DFT results

Formula  Case  Functional  Remark  Result
amorphous InGaZnO4  O atom (bonded to 2 In, 1 Ga and 1 Zn; 2.72 Å from the defect) at an O vacancy holding two H (charge 0; as two H on metals; the missing O was bonded to 1 Ga and 3 Zn; nearest metals Zn at 1.7 Å, Zn at 1.9 Å, Zn at 2.5 Å, Ga at 3.1 Å and In at 3.4 Å)  r2SCAN meta-GGA  such values missed their lab check; a learned potential made the glass  C_Q(¹⁷O) 2.30 MHz; quadrupole asymmetry parameter η 0.57
amorphous In-Ga-Zn oxide (In:Ga:Zn = 4:1:1)  O atom (bonded to 3 In and 1 Ga; 2.61 Å from the defect) at an O vacancy holding two H (charge 0; as two H on metals; the missing O was bonded to 2 In, 1 Ga and 1 Zn; nearest metals Ga at 2.0 Å, In at 2.4 Å, Zn at 2.4 Å, In at 2.5 Å and In at 3.2 Å)  r2SCAN meta-GGA  such values missed their lab check; a learned potential made the glass  C_Q(¹⁷O) -1.32 MHz; quadrupole asymmetry parameter η 0.79
amorphous In-Ga-O with In:Ga = 3:1  O atom (bonded to 2 In and 2 Ga at 2.04 to 2.22 Å), defect-free quenched configuration #1  r2SCAN with semicore states  such values missed their lab check; a learned potential made the glass  C_Q(¹⁷O) 1.44 MHz
amorphous In-Zn oxide (In:Zn = 1:1)  O atom (neighbours Zn at 1.93 Å (which has 4 O), Zn at 1.97 Å (3 O), In at 2.21 Å (5 O), In at 2.49 Å (5 O); 2.77 Å from the defect) at an O vacancy holding one H (charge -1; as H on metal; the missing O was bonded to 2 In and 1 Zn; nearest metals In at 1.6 Å, In at 1.8 Å, Zn at 2.3 Å, In at 3.2 Å and In at 3.3 Å)  LAK on r2SCAN geometries  such values missed their lab check; a learned potential made the glass; the structure isn't a minimum in HSE06; it may ionize in a larger cell; metals trap two of the electrons, and in HSE06 such forms are almost never as stable as charge +1  C_Q(¹⁷O) 2.56 MHz; quadrupole asymmetry parameter η 0.22
amorphous InGaZnO_x (In/Ga/Zn molar ratio 3/2/1)  O atom (bonded to 3 In and 1 Ga at 1.91 to 2.35 Å), defect-free quenched configuration #2  r2SCAN meta-GGA  such values missed their lab check; a learned potential made the glass  C_Q(¹⁷O) 1.62 MHz; quadrupole asymmetry parameter η 0.47
amorphous In-Ga-O with In:Ga = 1:2  O atom (bonded to 2 In and 2 Ga at 1.98 to 2.34 Å), defect-free quenched configuration #2  LAK on r2SCAN geometries  such values missed their lab check; a learned potential made the glass  C_Q(¹⁷O) -3.20 MHz
amorphous In-Ga-O with In:Ga = 1:1  O atom (bonded to 3 In and 1 Ga at 1.92 to 2.42 Å), defect-free quenched configuration #1  r2SCAN meta-GGA  such values missed their lab check; a learned potential made the glass  C_Q(¹⁷O) -3.78 MHz; quadrupole asymmetry parameter η 0.30
amorphous InGaZnO_x (In/Ga/Zn molar ratio 2/2/1)  O atom (bonded to 1 In and 2 Ga at 1.85 to 2.42 Å), defect-free quenched configuration #8  r2SCAN with semicore states  such values missed their lab check; a learned potential made the glass  C_Q(¹⁷O) 3.41 MHz
amorphous InGaZnO_x (In/Ga/Zn molar ratio 10/1/1)  O atom (bonded to 4 In; 2.96 Å from the defect) at an O vacancy holding one H (charge -1; as H on metal; the missing O was bonded to 4 In; nearest metals In at 2.2 Å, In at 2.2 Å, In at 2.2 Å, In at 2.3 Å and In at 3.6 Å)  r2SCAN meta-GGA  such values missed their lab check; a learned potential made the glass; it may ionize in a larger cell; metals trap two of the electrons, and in HSE06 such forms are almost never as stable as charge +1  C_Q(¹⁷O) 2.13 MHz; quadrupole asymmetry parameter η 0.54
amorphous InGaZnO_x (In/Ga/Zn molar ratio 1/3/6)  O atom (bonded to 3 Ga at 1.87 to 1.91 Å), defect-free quenched configuration #3  r2SCAN meta-GGA  such values missed their lab check; a learned potential made the glass  C_Q(¹⁷O) 5.63 MHz; quadrupole asymmetry parameter η 0.35
amorphous Ga2O3 (a-Ga2O3)  O atom (bonded to 3 Ga; 2.65 Å from the defect) (the lower in coupling of 2 such) at interstitial H (charge -1; as H on metal; nearest metals Ga at 1.6 Å, Ga at 2.8 Å, Ga at 2.9 Å, Ga at 3.0 Å and Ga at 3.2 Å)  HSE06 on r2SCAN geometries  such values missed their lab check; a learned potential made the glass; usually not the lowest form at this charge; the sign means little, as η is near 1  C_Q(¹⁷O) 5.17 MHz
amorphous InGaZnO_x (In/Ga/Zn molar ratio 1/1/2)  O atom (bonded to 2 In, 1 Ga and 1 Zn; 3.27 Å from the defect) at an O vacancy holding one H (charge +1; as H on metal; the missing O was bonded to 2 In and 2 Zn; nearest metals In at 1.9 Å, Zn at 2.5 Å, In at 2.6 Å, Zn at 3.0 Å and Zn at 3.4 Å)  LAK on r2SCAN geometries  such values missed their lab check; a learned potential made the glass  C_Q(¹⁷O) -1.53 MHz
amorphous InGaZnO_x (In/Ga/Zn molar ratio 2/1/1)  O atom (bonded to 2 In, 1 Ga and 1 Zn; 2.78 Å from the defect) at an O vacancy holding one H (charge -1; as H on metal; the missing O was bonded to 1 In, 1 Ga and 1 Zn; nearest metals In at 2.2 Å, In at 2.6 Å, Ga at 3.3 Å, Zn at 3.6 Å and Ga at 3.8 Å)  LAK on r2SCAN geometries  such values missed their lab check; a learned potential made the glass; it may ionize in a larger cell; metals trap two of the electrons, and in HSE06 such forms are almost never as stable as charge +1; includes a lasting rearrangement of the glass  C_Q(¹⁷O) 3.26 MHz
amorphous InGaZnO_x (In/Ga/Zn molar ratio 1/3/2)  O atom (bonded to 2 Ga and 1 Zn; 3.01 Å from the defect) at an O vacancy holding one H (charge -1; as H on metal; the missing O was bonded to 1 In, 1 Ga and 1 Zn; nearest metals Zn at 1.8 Å, In at 2.3 Å, Ga at 2.8 Å, Zn at 3.2 Å and Ga at 3.5 Å)  r2SCAN meta-GGA  such values missed their lab check; a learned potential made the glass; metals trap two of the electrons, and in HSE06 such forms are almost never as stable as charge +1; includes a lasting rearrangement of the glass  C_Q(¹⁷O) 5.54 MHz; quadrupole asymmetry parameter η 0.46
amorphous In-Zn oxide (In:Zn = 1:3)  O atom (bonded to 1 In and 3 Zn; 2.97 Å from the defect) at an O vacancy holding one H (charge -1; as H on metal; the missing O was bonded to 1 In and 3 Zn; nearest metals In at 1.4 Å, Zn at 1.8 Å, Zn at 2.1 Å, Zn at 2.7 Å and Zn at 3.3 Å)  HSE06 on r2SCAN geometries  such values missed their lab check; a learned potential made the glass; it may ionize in a larger cell; metals trap two of the electrons, and in HSE06 such forms are almost never as stable as charge +1  C_Q(¹⁷O) 2.81 MHz
amorphous In-Ga-O with In:Ga = 2:1  O atom (bonded to 3 In and 1 Ga at 2.07 to 2.27 Å), defect-free quenched configuration #2  HSE06 on r2SCAN geometries  such values missed their lab check; a learned potential made the glass  C_Q(¹⁷O) -3.61 MHz